Computed values

When BiIn2Y (space group P4/mmm) is calculated with r2SCAN+rVV10, the electric field gradient Vzz at Bi is 43.9 ×10²¹ V/m², the electric field gradient asymmetry η at the bismuth nucleus is 0.00, the modulus of the bismuth nuclear quadrupole coupling e²Qq/h is 448 MHz and the max. NQR freq. (Bi) is 74.7 MHz.